{"formula": "tetragonal Ti3InAl2", "sg": "P4/mmm", "xc": "r2SCAN meta-GGA", "unscreened plasma energy of free electrons [eV]": 4.24, "least unscreened plasma energy over polarisations [eV]": 2.41, "lowest plasmon [eV]": 15.71, "sunlight absorbed by an opaque piece [%]": 45, "daylight through a 10 nm film [%]": 27, "width of hyperbolic range [eV]": 0.00}
{"formula": "monoclinic MgFeGe2O6", "sg": "C2/c", "xc": "HSE06 hybrid DFT", "theoretical least direct gap [eV]": 1.79}
{"formula": "La5Cu19P12", "sg": "P-62m", "xc": "r2SCAN meta-GGA", "resistivity times mean free path along worst axis [×10⁻¹⁶ Ω m²]": 64.5}
{"formula": "LiSc2Te3", "sg": "Immm", "xc": "r2SCAN+rVV10", "unscreened plasma energy of free electrons [eV]": 3.07, "least unscreened plasma energy over polarisations [eV]": 2.41, "lowest plasmon [eV]": 1.18, "width of clear window above plasmon [eV]": 0.07, "sunlight absorbed by an opaque piece [%]": 68, "daylight through a 10 nm film [%]": 55}
{"formula": "tetragonal TlAgHgF6", "sg": "P42nm", "xc": "r2SCAN meta-GGA", "reflectance (450 nm) [%]": 8, "reflectance (550 nm) [%]": 8, "reflectance (633 nm) [%]": 9, "reflectance (650 nm) [%]": 9}
{"formula": "cubic Li4Be3(AsO4)3Cl", "sg": "P-43n", "xc": "r2SCAN shifted to the HSE06 gap", "onset of direct absorption at 10 per μm [eV]": 7.40, "direct absorption at 589 nm [per μm]": 0.00, "efficiency of an ideal solar cell 0.5 μm thick by direct absorption [%]": 0.0}
{"formula": "orthorhombic K3InSb2", "sg": "Ibam", "xc": "r2SCAN+rVV10", "mean Bader charge (K) [e]": 0.75, "mean Bader charge (In) [e]": 0.38, "mean Bader charge (Sb) [e]": -1.32}
{"formula": "monoclinic Sc6Sb2TeSe3", "sg": "C2/m", "xc": "r2SCAN meta-GGA", "plasma frequency [eV]": 3.03, "rms Fermi velocity [×10⁵ m/s]": 4.08, "resistivity times mean free path [×10⁻¹⁶ Ω m²]": 23.2, "lowest plasma frequency [eV]": 2.60, "highest plasma frequency [eV]": 3.49, "resistivity times mean free path along best axis [×10⁻¹⁶ Ω m²]": 18.3}
{"formula": "triclinic rhenium pentabromide", "sg": "P-1", "xc": "r2SCAN+rVV10", "resistivity times mean free path along worst axis [×10⁻¹⁶ Ω m²]": 117, "spin polarisation of current [%]": 100}
{"formula": "tetragonal ScCrRu2C", "sg": "P4/mmm", "xc": "r2SCAN meta-GGA", "resistivity times mean free path along worst axis [×10⁻¹⁶ Ω m²]": 40.8}
{"formula": "orthorhombic TaRh3Zn2", "sg": "Cmmm", "xc": "r2SCAN meta-GGA", "remark": "metallic, and in good metals electrons carry most of the heat", "bulk over shear modulus": 2.78, "longitudinal sound speed [km/s]": 5.11, "transverse sound speed [km/s]": 2.52, "mean sound speed [km/s]": 2.83, "Debye temperature [K]": 348, "minimum lattice thermal conductivity [W/(m K)]": 0.96}
{"formula": "triclinic Bi4MgO8", "sg": "P1", "xc": "r2SCAN meta-GGA", "distance to the next valence band [eV]": 0.29}
{"formula": "orthorhombic MgAl", "sg": "Pmma", "xc": "r2SCAN meta-GGA", "states at the Fermi level per eV per atom of its element (Al 3p)": 0.38}
{"formula": "monoclinic BaIr2Ge2", "sg": "P21/c", "xc": "r2SCAN meta-GGA", "mean Bader basin volume (Ba) [Å³]": 26.2, "mean Bader basin volume (Ir) [Å³]": 24.2, "mean Bader basin volume (Ge) [Å³]": 17.6}
{"formula": "MgNi5", "sg": "Cmmm", "xc": "r2SCAN meta-GGA", "log moment slope with log volume": 1.02, "hydrostatic bulk modulus [GPa]": 166}
{"formula": "trigonal W3MoTe2Se2S4", "sg": "P3m1", "xc": "r2SCAN+rVV10", "formation energy [eV per atom]": -0.59}
{"formula": "monoclinic Li4ZnSeO6", "sg": "C2", "xc": "r2SCAN meta-GGA", "energy above hull [meV/atom]": 22, "cohesive energy [eV/atom]": 3.97, "density [g/cm³]": 4.25}
{"formula": "rhombohedral YAl3Ge3", "sg": "R-3", "xc": "r2SCAN meta-GGA", "volume [Å³ per atom]": 21.9}
{"formula": "trigonal Zn4B2S6O25", "sg": "P-3", "xc": "r2SCAN meta-GGA", "distance to the next valence band [eV]": 0.00}
{"formula": "tetragonal FrLiZnTe2", "sg": "I-4m2", "xc": "r2SCAN+rVV10", "volume [Å³ per atom]": 31.5}
{"formula": "hexagonal SrZnGe", "sg": "P63/mmc", "xc": "r2SCAN meta-GGA", "states at the Fermi level [per eV per atom]": 0.23}
{"formula": "monoclinic ZrAs2Te", "sg": "Pm", "xc": "r2SCAN+rVV10", "remark": "elastically unstable", "elastic constant (C44) [GPa]": -0.6, "elastic constant (C55) [GPa]": 7.4, "elastic constant (C66) [GPa]": 75.7, "elastic constant (C15) [GPa]": 1.8, "elastic constant (C25) [GPa]": 0.6, "elastic constant (C35) [GPa]": -0.6}
{"formula": "Ti4AlC2As", "sg": "P-6m2", "xc": "r2SCAN meta-GGA", "nearest neighbours (Ti–C) [Å]": 2.13, "nearest neighbours (Ti–As) [Å]": 2.63, "nearest neighbours (Ti–Al) [Å]": 2.89}
{"formula": "rhombohedral Pb2LaUS6", "sg": "R3", "xc": "HSE06 hybrid DFT", "theoretical band gap [eV]": 2.21}